First-principles data

Calculations on a N-on-O substitution in sanbornite (barium disilicate) (on the 4c site with fractional coordinates (0.34, 0.25, 0.04)) with r2SCAN with HSE06 band edges (remark: further charges may be stable) yield a 300 K emission peak width (FWHM) for capture of a CBM electron by the 0 charge state of 0.81 eV.
Calculations on a Tm-on-Te substitution in magnesium telluromolybdate [P2₁2₁2] with r2SCAN+rVV10 with HSE06 band edges yield a 300 K emission peak width (FWHM) for capture of a CBM electron by the 0 charge state of 0.67 eV.
With r2SCAN with HSE06 band edges, we obtain for a K-on-Ba substitution in Ba₄Ga₂O₇ [P2₁/c] (Wyck. 4e, frac. coords [0.25, 0.55, 0.79]) (remark: further charges may be stable) a 300 K emission peak width (FWHM) for capture of a CBM electron by the 0 charge state of 0.63 eV.
Calculations on Te on the Zn site in CdZnTe₂ [P3m1] with r2SCAN+rVV10 with HSE06 band edges (remark: further charges may be stable) yield a luminescence band width at 300 K for capture of a hole by the defect with charge -2 of 0.34 eV.
Calculations on O vacancy in YCuOSe [P4/nmm] with r2SCAN with HSE06 band edges (remark: further charges may be stable) yield a 300 K emission peak width (FWHM) for capture of a CBM electron by the +2 charge state of 0.48 eV.
Calculations on interstitial O in TiSn9O20 [C2/m] with r2SCAN with HSE06 band edges yield a 300 K emission peak width (FWHM) for capture of a CBM electron by the +1 charge state of 0.65 eV.
Calculations on W on Nb's site in MgNb2O6 [Pbcn] with DD-RSH-CAM (remark: further charges may be stable) yield a luminescence band width at 300 K for capture of a hole by the defect with charge 0 of 0.81 eV.
Calculations on an O vacancy in corundum-type Mg₄Nb₂O₉ (crystallographic site 6f, (x, y, z) = (0.29, 0, 0.25)) with r2SCAN with HSE06 band edges (remark: further charges may be stable) yield a luminescence band width at 300 K for capture of a hole by the defect with charge +1 of 0.69 eV.
With r2SCAN with HSE06 band edges, we obtain for Al on Ge's site in Ge(TeO3)2 [P21/c] a 300 K emission peak width (FWHM) for capture of a CBM electron by the 0 charge state of 0.72 eV.
Calculations on interstitial La in rhombohedral LaAlO3 [R-3c] with r2SCAN with HSE06 band edges yield a luminescence band width at 300 K for capture of a hole by the defect with charge +2 of 0.42 eV.
With r2SCAN with HSE06 band edges, we obtain for P on Zr's site in HfZrO4 [Cmmm] a luminescence band width at 300 K for capture of a hole by the defect with charge -1 of 0.79 eV.
Calculations on an O vacancy in K₃Nd(PO₄)₂ [P2₁/m] (Wyck. 2e, frac. coords [0.94, 0.25, 0.9]) with r2SCAN with HSE06 band edges (remark: further charges may be stable; The perfect crystal gains by a distortion that a defect or a carrier set off in another calculation, so it is probably unstable at 0 K, and these numbers are for the undistorted form) yield a 300 K emission peak width (FWHM) for capture of a CBM electron by the +1 charge state of 0.93 eV.